Calculated properties

bare Ru(0001), reaction RuO4 → RuO3* + O* at a full inhibitor layer of acetic acid (bound by AcOH → C2H3O2* + ½ H2; 7.6 per nm²), less one molecule per cell,, 1.57 nm² cell by r²SCAN+rVV10 → reacting Ru-O distance at the transition state (shorter of two) 1.88 Å, longer forming-or-breaking Ru-O distance at the TS 2.25 Å, d(Ru–Ru) of the reacting atoms at the TS 2.73 Å
OH-covered Cu2O(100) (5.6 bridging OH per nm²), a model for native Cu oxide, reaction Ru(tmm)(CO)3 → Ru(tmm)(CO)2* + CO (Ru(tmm)(CO)3 = tricarbonyl(trimethylenemethane)ruthenium) at a full inhibitor layer of (dimethylamino)trimethylsilane (bound by SiMe3(NMe2) + H* → SiC3H9* + C2H7N; 2.8 per nm²), less one molecule per cell,, 1.43 nm² cell by r²SCAN+rVV10 → d(Ru–O) of the reacting pair at the TS 2.89 Å, d(Ru–C) of the reacting pair at the TS 3.05 Å